Simulation summary

With r2SCAN, we obtain for Zr4ZnGa3 [#25] a coherence length without defects in r2SCAN of 1255 nm, a London penetration depth without defects in r2SCAN of 62 nm, a product of λ and the phonons' mean square energy in r2SCAN of 116 meV² and a logarithmic mean energy of the phonons that couple of 13.9 meV.